Calculated properties

| formula | symmetry | system | theory | remark | result |
|---|---|---|---|---|---|
| m-HfO2(001), clean surface | - | etch step HBr(g) → Br (on 2 Hf) + H (on 1 O) (HBr splitting its H-Br bond, starting over Hf and O), 1.06 nm² supercell | RPBE//r2SCAN+rVV10 | not checked against measurements; the surface is metastable, as it has a lower form | energy change from the separated reactants to the product -0.92 eV |
| gas-phase ion-pair formation e⁻ + SiHMeCl → SiHMe⁺ + Cl⁻ + e⁻ | - | - | ωB97M-V//ωB97X-D3(BJ) | not checked against measurements | 0 K thermochemical threshold energy 8.38 eV |
| adsorbed CH3CHCHCCH on Mo(321) | - | - | optB88-vdW//rev-vdW-DF2 | the same calculation in rev-vdW-DF2 missed its lab check on binding energies | ΔG_ads (harmonic approximation, 200 °C, 10 Pa) -2.88 eV; ΔG_ads (harmonic approximation, 300 °C, 10 Pa) -2.56 eV; ΔG_ads (harmonic approximation, 400 °C, 10 Pa) -2.25 eV |
| octafluorocyclobutane adsorbed on bare TiN(100) | - | coverage 0.86 per nm², intact | r2SCAN+rVV10 | at best metastable, as a reacted form is lower in r2SCAN+rVV10 | q_ads (Bader, net) -0.09 e; adsorption-induced work function change -0.17 eV |
| amorphous-phase Si2N2O | - | one He atom, at one cell's bottleneck, in a ring of 5 Si, 4 N and 1 O atoms, centred 2.1 Å from the nearest atom of the undisturbed glass, closest contact He to N 2.23 Å, at the transition state | r2SCAN+rVV10 | a learned potential made the glass | net Bader charge of the helium atom -0.05 e; largest shift in position of a host atom 0.15 Å; strain energy stored in the glass 0.10 eV |
| cubic CoSi | P213, no. 198 | free-standing [110] nanowire (d = 1 nm), 46 atoms per unit cell, composition Co23Si23 | r2SCAN meta-GGA | magnetic here, unlike the bulk, perhaps spuriously | mean relative bond-length change Δd/d_0 on relaxing the ideal bulk-truncated structure -0.8 %; maximum wire width measured from nucleus to nucleus 9.6 Å |
| LuO⁻ + Cl dissociation channel of electron attachment to an isolated LuOCl molecule | - | - | r2SCAN-D4//ωB97X-D3(BJ) | not checked against measurements | 0 K thermochemical threshold energy 3.12 eV |
| H_i point defect near the interface of a-SiO2 on a-InGaZnO4 | - | 0.3 Å from interface 2 in a-SiO2, bonded to 1 O for q = +1 and to 1 In + 1 Zn for q = -1 | r2SCAN meta-GGA | one site in one model; one charge is only metastable; its depth differs with its charge; the same calculation in HSE06 missed its lab check | thermodynamic transition level ε(+1/-1) relative to the valence band maximum of amorphous InGaZnO4 2.49 eV |
| zinc blende Si0.5Ge0.5 | - | P–F complex (P_{Ge}–F_{i}), an ordered alloy, charge 0, atom: P with 4 Si at 2.33 to 2.68 Å, part of the defect | PBEsol ΔSCF on r2SCAN geometries | such values missed their lab check, which had only other elements; one k-point can split like atoms by about 0.3 eV | P 2p BE shift referenced to the phosphorus-on-germanium defect with charge +1 -0.75 eV |
| W (110), bare | - | reaction [C4H9N]H* + HfCp(NMe2)3 → [C4H9N]Hf(C5H5)(NMe2)2* + HNMe2 (HfCp(NMe2)3 = (cyclopentadienyl)tris(dimethylamido)hafnium) at a full inhibitor layer of butylamine (bound by BuNH2 → C4H10N* + ½ H2; 6.1 per nm²), surface cell area 1.48 nm² | optB88-vdW//r2SCAN+rVV10 | not checked against measurements; from a constrained structure, not a true saddle | E_TS relative to the separated reactants 11.88 eV; E_TS − E_IS, with the adsorbed state as initial state (IS) 12.69 eV |
| gaseous ZrCl(OMe)3 | - | name: chlorotrimethoxozirconium | binary-encounter-Bethe (BEB) theory on Hartree-Fock orbitals with an ωB97M-V threshold | not checked against measurements; Hartree-Fock's electronic state may differ from DFT's | total electron ionization cross section at 100 eV 19.5 Å²; total electron ionization cross section at 200 eV 16.0 Å²; total electron ionization cross section at 500 eV 9.62 Å²; total electron ionization cross section at 1000 eV 5.89 Å² |
| P-doped silica glass (PSG, atomic P/Si = 1/8, Si32P4O74 supercell) | - | reaction Si-O + H2 → Si-H + H-O of one molecule with one Si-O bond, one representative site, d(Si–O) = 1.62 Å, ∠Si–O–Si = 137°, attacked Si bound to 4 O, leaving O to 2 Si | r2SCAN on r2SCAN+rVV10 geometries | not checked against measurements; the glass is a bond-switching model | relative energy ΔE of the reactant complex (free gas + empty glass = 0) 0.14 eV |
| Σ65 (810)[001] symmetric tilt grain boundary in fcc Ir | - | - | DFT (PBEsol) | the same calculation in r2SCAN missed its lab check | grain boundary energy per unit area 2.031 J m-2 |
| tetragonal (P42/nmc) ZrO2 with Ga on 12.5% of the cation sites and Nb on 12.5% of the cation sites | - | stress-free, one quasi-random Zr24Ga4Nb4O64 cell | r2SCAN+rVV10 | not checked against measurements; the tetragonal cell is distorted, and is tetragonal only on average; the cell is held, and may deform if free | mean optical dielectric constant 5.11 |
| cubic Co | Fm-3m, no. 225 | isolated 0.2 nm thick (111) slab, 1 monolayer, 300 K, transport along [10-1] | RPBE on rescaled PBEsol geometries | not checked against measurements | ballistic Landauer conductance per width 7.89 G₀/nm; G_ballistic/A 2.98 ×10¹⁵ S/m²; area-normalized ballistic conductance relative to bulk 1.87; conductivity relative to bulk at the same constant relaxation time 2.02; majority-spin fraction of the ballistic conductance 22 % |
| gas-phase oxidative addition of SiH2Cl2 to CuI to form Cu(SiH2Cl)ClI | - | - | transition-state theory with Eckart tunneling on PW6B95-D3(BJ)//ωB97X-D3(BJ) | the same calculation in ωB97M-V missed its lab check on rates; needs a change of spin, so may be far slower; may be far slower at low pressure; a path in another spin may be far faster | log10 k (k in cm³ molecule⁻¹ s⁻¹, 100 °C, triplet path, high-pressure limit) -40.1; log10 k (k in cm³ molecule⁻¹ s⁻¹, 200 °C, triplet path, high-pressure limit) -34.3; log10 k (k in cm³ molecule⁻¹ s⁻¹, 300 °C, triplet path, high-pressure limit) -30.5; log10 k (k in cm³ molecule⁻¹ s⁻¹, 400 °C, triplet path, high-pressure limit) -27.9 |
| gas-phase protolysis Si(CH3)3(N(CH3)2) + HI → SiI(CH3)2(N(CH3)2) + CH4 | - | - | PBE0-D3(BJ)//ωB97X-D3(BJ) | - | reaction enthalpy ΔH_r (298 K) -112.5 kJ mol⁻¹ |
| gaseous FeI2⁺ | - | sextet, cation of: iron diiodide | B2GP-PLYP-D3(BJ)//ωB97X-D3(BJ) | the quartet is spin-contaminated, so the true gap may differ much; a ground state's spin is unsure | electronic energy of the quartet relative to the sextet 0.44 eV |
| adsorbed SiH2Cl2 on the Ni/Si-terminated (111) surface of NiSi at a cyclopentadienyl precoverage of 1.9 nm⁻² | - | supercell area of 1.54 nm² | optB88-vdW//rev-vdW-DF2 | the same calculation in rev-vdW-DF2 missed its lab check on clean surfaces; an adsorbed state may be short-lived | adsorption energy E_ads (negative = bound) -0.58 eV |
| SrIrO3/t-PbZr0.5Ti0.5O3 (P4mm)/SrIrO3 (001) junction with SrO-terminated electrodes at zero bias (short circuit) | - | 17 cation planes thick, ending in (Zr,Ti)O2, ordered alloy, cubic perovskite SrIrO3 strained to fit the film, abrupt single-domain model, at the interface that the polarization points toward | r2SCAN+rVV10 | not checked against measurements | distance between the film's outermost cation plane and the first electrode plane 2.04 Å; interface-plane rumpling on the electrode side 0.38 Å; total Bader charge in the interface-side half of the electrode slab -0.49 e/nm²; ⟨q_Bader⟩ of the film's outermost O atoms -1.32 e; maximum vertical offset Δz of the film's O from its outermost cations (positive toward the electrode) -0.25 Å |
| Sc,Ta-codoped polar orthorhombic Hf0.5Zr0.5O2 (Pca2₁) with 12.5% Sc and 12.5% Ta on the cation sites | - | 0 GPa, Hf12Zr12Sc4Ta4O64 quasirandom supercell, single configuration, single domain, 1-axis on the long axis, 3-axis on the polarization vector as defined from cubic fluorite | DFT (PBEsol) | not checked against measurements | piezoelectric coefficient d33 -2.1 pm/V; piezoelectric coefficient d31 -3.8 pm/V; piezoelectric coefficient d32 -2.3 pm/V; piezoelectric coefficient d15 -3.8 pm/V; piezoelectric coefficient d24 8.3 pm/V; piezoelectric strain coefficient d33,f of a laterally clamped film, along c -3.90 pm/V |
| one W adatom on freestanding perfect h-BN monolayer with the in-plane lattice expanded by 4% biaxially | - | adatom binding site, substrate supercell of 72 atoms | r2SCAN+rVV10 | - | top filled electronic level, measured from the vacuum level on the side where the atom sits -3.86 eV; LUMO energy relative to the vacuum level on the atom's side -2.07 eV |
| gas-phase electron-impact dissociative ionization SbF2Br + e⁻ → Br⁺ + SbF2 + 2e⁻ | - | - | CCSD(T)//ωB97X-D3(BJ) | not checked against measurements | 0 K thermochemical threshold energy 14.69 eV |
| bare RuAl(110) | - | surface Ru atom (bonded to 6 Al and 4 Ru, and to Cl of the adsorbate; level with the adsorbate-free surface's top heavy atom) beside intact adsorbed WOCl4, coverage 1.00 per nm² | r2SCAN ΔSCF on r2SCAN+rVV10 geometries | its lab check passed, but had no case like this; its calibration, in a metal, may not carry over; at best metastable, as a reacted form is lower | Ru 3d5/2 binding energy (referenced to the Fermi level, calibrated to one measured line) 278.55 eV |
| gaseous TiClI | - | name: chloroiodotitanium | B2GP-PLYP-D3(BJ)//ωB97X-D3(BJ) | not checked against measurements; a ground state's spin is unsure; probably a little low, as the bonds to iodine come out too short | vertical detachment energy of the anion 1.54 eV |
| neutral Fe atom interacting with a neutral Ru atom in vacuum | - | lowest state found, referenced to the free atoms | scalar-relativistic Hartree-Fock | not checked against measurements | interaction energy ΔE_int at 0.25 Å 11584.9 eV; interaction energy ΔE_int at 0.3 Å 7454.2 eV; interaction energy ΔE_int at 0.35 Å 5000.2 eV; interaction energy ΔE_int at 0.4 Å 3481.3 eV; interaction energy ΔE_int at 0.45 Å 2484.2 eV; interaction energy ΔE_int at 0.5 Å 1821.4 eV |
| amorphous indium gallium zinc oxide with an atomic ratio of In:Ga:Zn = 1:1:4 | - | In atom (bonded to 5 O; 3.76 Å from the defect) at an O vacancy holding one H (charge -1; as H on metal; the missing O was bonded to 1 Ga and 2 Zn; nearest metals Zn at 1.6 Å, Zn at 1.7 Å, Zn at 2.1 Å, Zn at 2.2 Å and Zn at 3.3 Å) | LAK on r2SCAN geometries | such values missed their lab check, which had only other elements; a learned potential made the glass; it may ionize in a larger cell; metals trap two of the electrons, and in HSE06 such forms are almost never as stable as charge +1; includes a lasting rearrangement of the glass; the sign means little, as η is near 1 | nuclear quadrupole interaction constant C_Q(¹¹⁵In) -115 MHz |
| gaseous CoMe2 | - | name: dimethylcobalt | ωB97M-V//ωB97X-D3(BJ) | not checked against measurements | adiabatic ionization energy 7.77 eV; electron affinity at the fixed neutral geometry 1.01 eV; electron affinity (adiabatic) 1.40 eV; vertical detachment energy of the anion 1.32 eV |
| methylated a-SiO2 slab modeling SiOCH, bearing 2.8 Si-CH3 groups and 1.4 OH groups per nm² | - | reaction Ru(chd)(CO)3 → Ru(chd)(CO)2* + CO (Ru(chd)(CO)3 = tricarbonyl(1,3-cyclohexadiene)ruthenium) at a full inhibitor layer of (dimethylamino)trimethylsilane (bound by SiMe3(NMe2) + H* → SiC3H9* + C2H7N; 0.7 per nm²), surface cell area 1.45 nm², p = 10 Pa | transition-state theory on ωB97M-V//r2SCAN+rVV10 | not checked against measurements; a product has no bond to the surface, and might desorb; one patch of a glass that a learned potential made; the slab may have a lower form; with estimated vibrations | log10 of the backward rate constant (s⁻¹) at 250 °C 11.7; E_a for desorption of the gaseous product (Arrhenius, 250 °C) 0.20 eV; log10 of the first-order rate constant for desorption of the gaseous product in s⁻¹ at 250 °C 12.8 |
| orthorhombic antipolar HfO2 (space group No. 61, Pbca) containing titanium on 3.12% of its cation sites | - | fully relaxed Hf31TiO64 supercell, one special quasi-random structure | r2SCAN+rVV10 | not checked against measurements | energy relative to the polar orthorhombic Pca2_1 phase -18.9 meV per formula unit |
| gaseous IrO2I2 | - | name: diiododioxoiridium | binary-encounter-Bethe (BEB) theory on Hartree-Fock orbitals with an ωB97M-V threshold | not checked against measurements; its ionization threshold is unsure; Hartree-Fock's electronic state may differ from DFT's | total electron ionization cross section at 70 eV 15.9 Å²; total electron ionization cross section at 100 eV 15.3 Å²; total electron ionization cross section at 200 eV 12.1 Å²; total electron ionization cross section at 500 eV 7.10 Å²; total electron ionization cross section at 1000 eV 4.31 Å² |
| SiO* + * → O* + Si* on Ru(10-11), with * a surface site | - | - | harmonic transition-state theory on optB88-vdW//rev-vdW-DF2 | the same calculation in rev-vdW-DF2 missed its lab check on barriers | log10 k_fwd (s⁻¹) at 200 °C 8.2; log10 k_fwd (s⁻¹) at 300 °C 9.0; log10 k_fwd (s⁻¹) at 400 °C 9.6; lg(k_rev/s⁻¹) at 300 °C, site-normalised, unit coverages 4.5; reactive sticking coefficient at 300 °C (log10) 0.0 |